r2SCAN predicts that the 121Sb Mössbauer spectrum of Co4Sb3As in Pmm2 has a site-averaged isomer shift δ_IS (rel. to InSb) of 1.18 mm/s. r2SCAN gives the 121Sb Mössbauer spectrum of hexagonal HfFeSb in P-62m, no. 189 a site-averaged isomer shift δ_IS (rel. to InSb) of 2.97 mm/s. r2SCAN predicts that the 121Sb Mössbauer spectrum of monoclinic TaSb3O8 in Pc, no. 7 has a site-averaged isomer shift δ_IS (rel. to InSb) of -0.99 mm/s. r2SCAN+rVV10 gives the 121Sb Mössbauer spectrum of hexagonal Ba2CuAgSb2 in P-6m2, no. 187 a site-averaged isomer shift δ_IS (rel. to InSb) of 1.52 mm/s. r2SCAN predicts that the 121Sb Mössbauer spectrum of orthorhombic ScTaIr2Sb2 in Pmn21, no. 31 has a site-averaged isomer shift δ_IS (rel. to InSb) of 2.73 mm/s. r2SCAN+rVV10 gives the 121Sb Mössbauer spectrum of trigonal GeSb4Se4 in P-3m1, no. 164 a site-averaged isomer shift δ_IS (rel. to InSb) of -4.91 mm/s. r2SCAN+rVV10 predicts that the 121Sb Mössbauer spectrum of monoclinic Ca3SbP in Cm, no. 8 has a site-averaged isomer shift δ_IS (rel. to InSb) of 1.55 mm/s. r2SCAN+rVV10 predicts that the 121Sb Mössbauer spectrum of Ca8Sb5As in I-4 has a site-averaged isomer shift δ_IS (rel. to InSb) of 0.98 mm/s. r2SCAN gives the 121Sb Mössbauer spectrum of tetragonal TaNbSi2Sb2 in P4mm, no. 99 a site-averaged isomer shift δ_IS (rel. to InSb) of 0.79 mm/s. r2SCAN+rVV10 gives the 121Sb Mössbauer spectrum of monoclinic ScSb2S4Br in C2/m, no. 12 a site-averaged isomer shift δ_IS (rel. to InSb) of -6.08 mm/s. r2SCAN predicts that the 121Sb Mössbauer spectrum of monoclinic AgSbSe2F6 in C2/c, no. 15 has a site-averaged isomer shift δ_IS (rel. to InSb) of 9.74 mm/s. r2SCAN predicts that the 121Sb Mössbauer spectrum of tetragonal Zr2SiSb3 in P-4m2, no. 115 has a site-averaged isomer shift δ_IS (rel. to InSb) of 0.63 mm/s. r2SCAN+rVV10 gives the 121Sb Mössbauer spectrum of heteromorphite (Pb7Sb8S19) a site-averaged isomer shift δ_IS (rel. to InSb) of -4.97 mm/s. r2SCAN predicts that the 121Sb Mössbauer spectrum of monoclinic HfTiIr2Sb2 in Pm, no. 6 has a site-averaged isomer shift δ_IS (rel. to InSb) of 2.87 mm/s. r2SCAN gives the 121Sb Mössbauer spectrum of rhombohedral Mn3Sb2 in R-3m, no. 166 a site-averaged isomer shift δ_IS (rel. to InSb) of 0.19 mm/s. r2SCAN gives the 121Sb Mössbauer spectrum of RaSrAmSbO6 in P-1 a site-averaged isomer shift δ_IS (rel. to InSb) of 7.70 mm/s. r2SCAN gives the 121Sb Mössbauer spectrum of Hf5Sb9 in P4/n a site-averaged isomer shift δ_IS (rel. to InSb) of 0.19 mm/s. r2SCAN+rVV10 gives the 121Sb Mössbauer spectrum of rhombohedral Li3Mg5PbSb3 in R3m, no. 160 a site-averaged isomer shift δ_IS (rel. to InSb) of 1.83 mm/s. r2SCAN predicts that the 121Sb Mössbauer spectrum of monoclinic FePt3Sb8 in P2/m, no. 10 has a site-averaged isomer shift δ_IS (rel. to InSb) of -0.28 mm/s. r2SCAN+rVV10 gives the 121Sb Mössbauer spectrum of triclinic SbOF3 in P-1, no. 2 a site-averaged isomer shift δ_IS (rel. to InSb) of 8.79 mm/s. r2SCAN predicts that the 121Sb Mössbauer spectrum of orthorhombic Ta3Nb3Sb2 in Pmm2, no. 25 has a site-averaged isomer shift δ_IS (rel. to InSb) of 3.56 mm/s. r2SCAN+rVV10 gives the 121Sb Mössbauer spectrum of tetragonal Ba2La4Sb3N2 in I4/mmm, no. 139 a site-averaged isomer shift δ_IS (rel. to InSb) of 1.40 mm/s. r2SCAN gives the 121Sb Mössbauer spectrum of orthorhombic KSb3O4Br2 in Amm2, no. 38 a site-averaged isomer shift δ_IS (rel. to InSb) of -6.33 mm/s. r2SCAN+rVV10 predicts that the 121Sb Mössbauer spectrum of monoclinic Ba2SrSn2Sb4 in C2/m, no. 12 has a site-averaged isomer shift δ_IS (rel. to InSb) of -0.49 mm/s.